Simulation summary

At the transition-state theory on rev-vdW-DF2//r2SCAN+rVV10 level, the reaction O-H* + Hf(NEtMe)4 → O-Hf(NEtMe)3* + HNEtMe (Hf(NEtMe)4 = tetrakis(ethylmethylamido)hafnium) on OH-terminated amorphous HfO₂ (6.7 OH nm⁻²) (1.19 nm² supercell, gas pressure 10 Pa) (remark: this method missed its lab check on sticking probabilities; an upper limit; crowded by its periodic images; includes a rearrangement of the surface; one patch of a glass that a learned potential made) shows a log10 of the net rate per site in s⁻¹ at 150 °C, for this reaction in the absence of competing ones of 4.1, a log10 of the net rate per site in s⁻¹ at 250 °C, for this reaction in the absence of competing ones of 4.1, a log10 of the net rate per site in s⁻¹ at 350 °C, for this reaction in the absence of competing ones of 4.0 and a log10 of the net rate per site in s⁻¹ at 450 °C, for this reaction in the absence of competing ones of 3.9.

At the transition-state theory on rev-vdW-DF2//r2SCAN+rVV10 level, the reaction [C4H9S]* + SiH(NMe2)3 → NMe2* + [C4H9S]SiH(NMe2)2 (SiH(NMe2)3 = tris(dimethylamino)silane) at a full inhibitor layer of butanethiol (bound by BuSH → C4H9S* + ½ H2; 6.1 per nm²) on clean tungsten (110) surface (1.48 nm² supercell, gas pressure 10 Pa) (remark: not checked against measurements; from a constrained structure, not a true saddle; the final products' energy is unknown; with estimated vibrations) shows a log10 of the net rate per site in s⁻¹ at 150 °C, for this reaction in the absence of competing ones of -119.2, a log10 of the net rate per site in s⁻¹ at 250 °C, for this reaction in the absence of competing ones of -97.2 and a log10 of the net rate per site in s⁻¹ at 350 °C, for this reaction in the absence of competing ones of -82.2.

At the transition-state theory on optB88-vdW//r2SCAN+rVV10 level, the reaction O-H* + Ru(EtCp)2 → O-Ru(EtCp)* + EtCpH (Ru(EtCp)2 = bis(ethylcyclopentadienyl)ruthenium) at a full inhibitor layer of pyridine (bound by pyridine → C5H4N* + H*; 2.0 per nm²), less one molecule per cell, on OH-terminated a-MoO₃ (4.1 OH/nm²) as a model for molybdenum native oxide (1.46 nm² supercell, gas pressure 10 Pa) (remark: not checked against measurements; a structure isn't fully relaxed; from a constrained structure, not a true saddle; one patch of a glass that a learned potential made; with estimated vibrations) shows a log10 of the net rate per site in s⁻¹ at 150 °C, for this reaction in the absence of competing ones of -5.7, a log10 of the net rate per site in s⁻¹ at 250 °C, for this reaction in the absence of competing ones of -3.7 and a log10 of the net rate per site in s⁻¹ at 350 °C, for this reaction in the absence of competing ones of -2.4.

At the transition-state theory on rev-vdW-DF2//r2SCAN+rVV10 level, the reaction [C7H8N]* + Ru(tmm)(CO)3 → [C7H8N]Ru(tmm)(CO)2* + CO (Ru(tmm)(CO)3 = tricarbonyl(trimethylenemethane)ruthenium) at a full inhibitor layer of p-toluidine (bound by toluidine → C7H8N* + ½ H2; 5.6 per nm²), less one molecule per cell, on bare TiN(100) (1.78 nm² cell, gas at 10 Pa) (remark: not checked against measurements; from a constrained structure, not a true saddle; its electronic state is in doubt; the final products' energy is unknown; with estimated vibrations) shows a log10 of the net rate per site in s⁻¹ at 150 °C, for this reaction in the absence of competing ones of -108.7, a log10 of the net rate per site in s⁻¹ at 250 °C, for this reaction in the absence of competing ones of -88.4 and a log10 of the net rate per site in s⁻¹ at 350 °C, for this reaction in the absence of competing ones of -74.6.

At the transition-state theory on optB88-vdW//r2SCAN+rVV10 level, the reaction C6H6N* + H2 → aniline + H* at a full inhibitor layer of aniline (bound by aniline → C6H6N* + H*; 1.4 per nm²) on dried amorphous SiO2, with strained, exposed Si and 1.4 free OH per nm² (1.45 nm² cell, gas at 10 Pa) (remark: r2SCAN+rVV10 missed its lab check on layers' densities and losses; a higher saddle may lie on the way; a lower path may exist; one patch of a glass that a learned potential made; the slab has a lower form) shows a log10 of the net rate per site in s⁻¹ at 150 °C, for this reaction in the absence of competing ones of -25.1, a log10 of the net rate per site in s⁻¹ at 250 °C, for this reaction in the absence of competing ones of -19.7, a log10 of the net rate per site in s⁻¹ at 350 °C, for this reaction in the absence of competing ones of -16.1 and a log10 of the net rate per site in s⁻¹ at 450 °C, for this reaction in the absence of competing ones of -13.5.

According to transition-state theory on optB88-vdW//r2SCAN+rVV10, the reaction O-H* + Ru(EtCp)2 → O-Ru(EtCp)* + EtCpH (Ru(EtCp)2 = bis(ethylcyclopentadienyl)ruthenium) at a full inhibitor layer of (dimethylamino)trimethylsilane (bound by SiMe3(NMe2) + H* → SiC3H9* + C2H7N; 3.3 per nm²), less one molecule per cell, on Si-OH/Ge-H-terminated Si₀.₅Ge₀.₅(100), every dimer having OH on its Si and H on its Ge, on alternate sides of the row (1.22 nm² supercell, gas pressure 10 Pa) (remark: not checked against measurements; one random arrangement of the alloy; with estimated vibrations) has a log10 of the net rate per site in s⁻¹ at 150 °C, for this reaction in the absence of competing ones of -14.3, a log10 of the net rate per site in s⁻¹ at 250 °C, for this reaction in the absence of competing ones of -11.6 and a log10 of the net rate per site in s⁻¹ at 350 °C, for this reaction in the absence of competing ones of -10.1.

At the transition-state theory on rev-vdW-DF2//r2SCAN+rVV10 level, the reaction Ge-H* + MoO2Cl2 → Ge-Cl* + MoHO2Cl on H-passivated Ge(100)-2×1 with each dimer atom bonded to one H (1.28 nm² supercell, gas pressure 10 Pa) (remark: this method missed its lab check on sticking probabilities) shows a log10 of the net rate per site in s⁻¹ at 150 °C, for this reaction in the absence of competing ones of -5.6, a log10 of the net rate per site in s⁻¹ at 250 °C, for this reaction in the absence of competing ones of -4.6, a log10 of the net rate per site in s⁻¹ at 350 °C, for this reaction in the absence of competing ones of -3.9 and a log10 of the net rate per site in s⁻¹ at 450 °C, for this reaction in the absence of competing ones of -3.4.

At the transition-state theory on rev-vdW-DF2//r2SCAN+rVV10 level, the reaction Ru(acac)2(CO)2 → RuC12H14O6* (in which its C bonds to the surface's O; Ru(acac)2(CO)2 = bis(acetylacetonato)dicarbonylruthenium) on hydroxylated monoclinic ZrO2(-111), with 4.5 bridging OH per nm² (1.33 nm² cell, gas at 10 Pa) (remark: this method missed its lab check on sticking probabilities; crowded by its periodic images; includes a rearrangement of the surface; the adsorbed molecule has a nearly broken bond; the saddle may be that of another motion; with estimated vibrations) shows a log10 of the net rate per site in s⁻¹ at 150 °C, for this reaction in the absence of competing ones of -18.2, a log10 of the net rate per site in s⁻¹ at 250 °C, for this reaction in the absence of competing ones of -14.4, a log10 of the net rate per site in s⁻¹ at 350 °C, for this reaction in the absence of competing ones of -12.6 and a log10 of the net rate per site in s⁻¹ at 450 °C, for this reaction in the absence of competing ones of -11.4.